Calculated properties

harmonic transition-state theory on RPBE//rev-vdW-DF2 run on surface reaction H2O(ads) → OH(ads) + H(ads) on Cp-covered Mo(321) (2.4 Cp nm⁻²), 1.67 nm² surface supercell (remark: the layer rearranges into a lower form than its reference; the layer has a lower arrangement that the search missed) finished: log10 of the reverse rate constant in s⁻¹ at 300 °C, per site at unit coverages = -4.3
harmonic transition-state theory on optB88-vdW//rev-vdW-DF2 run on reaction Cu(hfac)(cod)* → Cu(cod)* + hfac* on Al/Cu-terminated θ-CuAl2(101), cod: 1,5-cyclooctadiene, hfac: hexafluoroacetylacetonate (remark: the same calculation in rev-vdW-DF2 missed its lab check on barriers; it probably has a faster way to split) finished: log10 k_fwd (s⁻¹) at 200 °C = 10.3, log10 k_fwd (s⁻¹) at 300 °C = 10.8, log10 k_fwd (s⁻¹) at 400 °C = 11.2, log10 of the probability of reaction per surface impingement from the gas at 300 °C = 0.0